Simulation summary

compound, symmetry, theory, V/N [A^3/atom]
cubic VCr2, Fd-3m, SevenNet-l3i5 (machine-learned potential), 12.4